{"formula": "BAs", "sg": "F-43m", "case": "under a constant hydrostatic tension of 2 GPa, in shear on (111) along [11-2], other stresses relaxed, stress and strain counted from the hydrostatic state", "xc": "DFT-r2SCAN", "normal strain εn across the shear plane at γ = 42% [%]": 1.4, "normal strain εn across the shear plane at γ = 45.5% [%]": 1.6}
{"formula": "aluminum arsenide (AlAs)", "sg": "F-43m", "case": "sheared along [-1-12] on (111), cell otherwise free to relax", "xc": "DFT-r2SCAN", "normal strain εn across the shear plane at γ = 1.4% [%]": 0.0, "normal strain εn across the shear plane at γ = 3.5% [%]": 0.0, "normal strain εn across the shear plane at γ = 7% [%]": 0.1, "normal strain εn across the shear plane at γ = 10.5% [%]": 0.3, "normal strain εn across the shear plane at γ = 14% [%]": 0.5, "normal strain εn across the shear plane at γ = 17.5% [%]": 0.9}
{"formula": "antimony telluride (Sb2Te3)", "sg": "R-3m", "case": "tetradymite structure, shear on the (0001) plane in the [1-100] direction, all other stress components relaxed", "xc": "r²SCAN+rVV10", "normal strain εn across the shear plane at γ = 1.4% [%]": 0.0, "normal strain εn across the shear plane at γ = 3.5% [%]": 0.4, "normal strain εn across the shear plane at γ = 4.4% [%]": 0.7, "normal strain εn across the shear plane at γ = 5.2% [%]": 1.0, "normal strain εn across the shear plane at γ = 6.1% [%]": 1.3, "normal strain εn across the shear plane at γ = 7% [%]": 1.6}
{"formula": "niobium carbide (NbC)", "sg": "Fm-3m", "case": "sheared along [1-10] on (110), cell otherwise free to relax", "xc": "DFT-r2SCAN", "remark": "past the first instability in r2SCAN", "normal strain εn across the shear plane at γ = 10.5% [%]": 1.5, "normal strain εn across the shear plane at γ = 14% [%]": 2.7, "normal strain εn across the shear plane at γ = 17.5% [%]": 4.3, "normal strain εn across the shear plane at γ = 21% [%]": 6.4, "normal strain εn across the shear plane at γ = 24.5% [%]": 8.7, "normal strain εn across the shear plane at γ = 28% [%]": 11.3}
{"formula": "hafnium (Hf)", "sg": "P63/mmc", "case": "sheared along [-12-10] on (10-10), cell otherwise free to relax", "xc": "DFT-r2SCAN", "normal strain εn across the shear plane at γ = 12.2% [%]": 2.4, "normal strain εn across the shear plane at γ = 14% [%]": 3.5}
{"formula": "beryllium selenide (BeSe)", "sg": "F-43m", "case": "sheared along [1-10] on (111), cell otherwise free to relax", "xc": "DFT-r2SCAN", "normal strain εn across the shear plane at γ = 1.4% [%]": 0.0, "normal strain εn across the shear plane at γ = 3.5% [%]": 0.0, "normal strain εn across the shear plane at γ = 7% [%]": 0.1, "normal strain εn across the shear plane at γ = 10.5% [%]": 0.3, "normal strain εn across the shear plane at γ = 14% [%]": 0.5, "normal strain εn across the shear plane at γ = 17.5% [%]": 0.6}
{"formula": "cobalt (Co)", "sg": "P63/mmc", "case": "sheared along [0001] on (10-10), cell otherwise free to relax", "xc": "DFT-PBEsol", "normal strain εn across the shear plane at γ = 10.9% [%]": -1.2, "normal strain εn across the shear plane at γ = 11.4% [%]": -1.4, "normal strain εn across the shear plane at γ = 12.2% [%]": -1.9, "normal strain εn across the shear plane at γ = 14% [%]": -2.9}
{"formula": "magnesium aluminate (MgAl2O4)", "sg": "Fd-3m", "case": "spinel, (111)[-1-12] shear, all other stress components relaxed", "xc": "DFT-r2SCAN", "remark": "past the first instability in r2SCAN", "normal strain εn across the shear plane at γ = 24.5% [%]": 2.2, "normal strain εn across the shear plane at γ = 28% [%]": 3.0, "normal strain εn across the shear plane at γ = 31.5% [%]": 3.8, "normal strain εn across the shear plane at γ = 35% [%]": 4.6}